Computed values

Crystal	Symmetry	Case	Functional	Result
Au2CdGeS4	Pmn21	-	HSE	theoretical E_g^dir 2.318 eV; median photon energy of the optical transitions 5.981 eV
Ag₄WO₅	No. 87	-	HSE	theoretical E_g 0.81 eV
CaCu2O3	Pmmn	-1% biaxial strain in the (001) plane	GGA-PBEsol	density of states within about 0.4 eV of the Fermi energy 0.278 states/eV per atom; strain-induced change in total energy 1.292 meV atom⁻¹; mean in-plane stress σ_∥ (positive = tensile) -1.777 GPa
FePtSe₄	No. 14	on the lattice of FeNiSe4	r²SCAN	density of states within about 0.4 eV of the Fermi energy 0.668 states/eV per atom; arithmetic mean of the Voigt and Reuss shear moduli 66.65 GPa; E_Hill 173.6 GPa; Poisson's ratio ν_H in the Hill approximation 0.303; polycrystalline longitudinal sound velocity 5.064 km s⁻¹; shear sound speed (polycrystalline) 2.694 km s⁻¹